Within r2SCAN, WZr4 [I4/m, #87] is found to have a volume of 21.6 Å3/atom.